First-principles data

Crystal  Space group  System  Method  Remark  Result
BaCu2Se2SnTe2  P3121, #152  temperature: 600, bands: hse06, carriers: electrons, doping: 19  AMSET without the carriers' screening of phonons (r²SCAN's bands fitted to HSE06's, with spin-orbit coupling)  -  Seebeck coefficient calculated with AMSET at 600 K and an electron concentration of 10¹⁹ cm⁻³ -371 μV K⁻¹; n-type PF_max at 600 K calculated with AMSET 12.5 μW/(cm K²); AMSET-calculated best-axis power factor (PF) at 600 K, maximized over electron concentration 14.5 μW/(cm K²); n-type power factor anisotropy at 600 K (AMSET, best-axis peak over worst-axis value at the same doping) 1.7; ZT at optimal n-type doping (T = 600 K, assumed κL) 0.59
Cu2GaP3S3Si2Zn(101)  P2, #3  -  r²SCAN+rVV10  may be polar  surface energy γ 1.0 J m⁻²
(NO)(PF6) (nitrosyl hexafluorophosphate)  I213, #199  -  r²SCAN+rVV10  -  formation energy from the elements -2.1 eV atom⁻¹
N2TiW(10-13)  P63/mmc, #194  -  PBEsol  -  surface energy γ 1.6 J m⁻²